Calculated properties

## alpha-potassium hydrogen difluoride
PBEsol results
length of lattice vector a: 5.616 Å
length of lattice vector c: 6.733 Å
lab value: a = 5.681, c = 6.824 Å (tetragonal)